Calculated properties

When a neutral Ga vacancy in GaAlO3 [R-3] (40-atom cell, from the pure elements) is calculated with DFT-PBEsol, the defect formation energy is 9.24 eV. When the Ga_Si defect in TaSiC2 [P63mc, hexagonal] (1 of 8 replaced) is calculated with DFT (r2SCAN), the density of states within about 0.4 eV of the Fermi level is 0.291 states/eV per atom.